DFT results

We ran DFT (r2SCAN) on Cd4HgS4Te (I-4m2, no. 119) and found that its ρ is 5.512 g/cm³, its mean nearest-neighbor separation is 2.585 Å, its cell length a is 4.284 Å, its length of lattice vector c is 29.75 Å and its average of the 4 shortest interatomic distances from the Hg site is 2.577 Å.

When the cesium sodium tantalum selenide Cs2NaTaSe4 (I-42m, no. 121) is calculated with DFT (r2SCAN), the ρ is 4.579 g/cm³, the mean nearest-neighbor separation is 2.781 Å, the cell length a is 8.754 Å, the length of lattice vector c is 7.436 Å and the average of the 4 shortest interatomic distances from the Ta site is 2.410 Å.